Simulation summary

Q: What does r2SCAN ΔSCF give for an In atom (with a share of the trapped electrons; neighbours O at 2.19, 2.21, 2.31 and 2.31 Å; nearest metal In at 2.83 Å; 3.45 Å from the defect) at interstitial H (charge -1; as a hydroxyl; nearest metals Ga at 2.5 Å, In at 2.7 Å, Zn at 3.0 Å, In at 3.4 Å and In at 3.5 Å) in amorphous InGaZnO<sub>4</sub> quenched at 270 K/ps (remark: not checked against measurements; a learned potential made the glass; it may ionize in a larger cell; metals trap two of the electrons, and in HSE06 such forms are almost never as stable as charge +1; without the cell's charged background, about 0.2 eV higher per unit of positive charge)?
A: The core-level In 3d binding-energy shift (relative to its element's mean in the defect-free film) is -0.69 eV.